Task: estimate the MACE-MPA-0 (machine-learned potential) result for La2LuO6Y (space group #156).
Answer: formation energy -3.60 eV/atom

Task: estimate the GGA-PBE result for the (010) Ag2O3 surface (space group #43) (12.9 Å thick).
Answer: ionization potential 6.62 eV

Q: What does PW91 give for bcc V?
A: The density of states within about 0.4 eV of the Fermi level is 1.580 states/eV per atom, the Drude plasma energy (mean over directions) is 8.446 eV and the resistivity times mean free path, ρλ (mean over directions) is 3.344 10⁻¹⁶ Ω m².
In the lab, V (Im-3m) shows a plasma energy of 5.29 eV (from infrared Drude fit, optical).

Q: What does LAK give for a neutral tin-on-hafnium antisite defect (SnHf) in Hf2S7SeSn2 (space group #8) (vs. pure elements, 24 atoms/cell) (remark: doubtful: it includes the strain energy of another functional's geometry)?
A: The formation energy is 3.79 eV.

Q: What does PET-OMAD-S (machine-learned potential) give for the (010) surface of InGa2P3 (space group Imm2) (17.7 Å film)?
A: The surface energy is 0.83 J/m2.

Task: estimate the GGA-PBEsol result for a neutral vacant nickel site (VNi) (site 1 of 3) in IrNi3Si4Ti4 (space group #6) (periodic cell with 24 atoms).
Answer: density of states within about 0.4 eV of the Fermi level 0.682 states/eV per atom

Task: estimate the SCAN result for Ca3SnTa4O14 (space group R-3m).
Answer: electron effective mass 0.73 m_e

Q: What does r²SCAN give for the (001) surface of MnP-type NiSi (space group Pnma) (5.6 Å film)?
A: The density of states within about 0.2 eV of the Fermi level is 0.561 states/eV per atom.

Q: What does PBE0 give for Li2NbO6Ta (space group #146)?
A: The computed band gap is 5.74 eV.

Task: estimate the PET-OMat-S (machine-learned potential) result for LuNiZnIn (space group F-43m).
Answer: bulk modulus 90 GPa

Q: What does PBE+D2 give for ZrSnS4 (space group C2/m) (remark: doubtful: it includes the strain energy of another functional's geometry)?
A: The formation energy is -0.95 eV/atom.

Task: estimate the GGA-PBE result for the (100) AsCuMn surface (space group #129) (8.9 Å thick) (remark: not the ground state).
Answer: work function 4.32 eV

Q: What does SevenNet-0 (machine-learned potential) give for CoFe2Pd (space group #123)?
A: The lowest optical phonon at the zone centre (negative if imaginary) is 100.4 cm⁻¹.

Q: What does GGA-PBEsol give for orthorhombic MgSiN2 (space group Pna21)?
A: The volume is 10.7 Å³/atom.

Task: estimate the GGA-PBEsol result for the (110) CsCl-type FeRh surface (8.4 Å thick) (remark: doubtful).
Answer: density of states within about 0.2 eV of the Fermi level 0.882 states/eV per atom

Q: What does PBE0+D3(BJ)-ATM give for NbO5V (space group #8)?
A: The computed smallest direct gap is 4.324 eV.